{"compound": "ScLuY2O6", "space_group": "I-42m", "method": "r2SCAN meta-GGA", "ρ [g/cm3]": 5.830, "average distance from each atom to its closest neighbor [Å]": 2.196, "cell length a [Å]": 5.849, "unit cell dimension c [Å]": 8.220, "mean distance d_avg of the 6 nearest atoms from the Y site [Å]": 2.179}
{"compound": "ZnSn3O4", "space_group": "P4/mmm", "method": "rev-vdW-DF2", "ρ [g/cm3]": 5.982, "average distance from each atom to its closest neighbor [Å]": 2.170, "cell length a [Å]": 3.402, "unit cell dimension c [Å]": 11.64, "mean distance d_avg of the 2 nearest atoms from the Zn site [Å]": 1.900}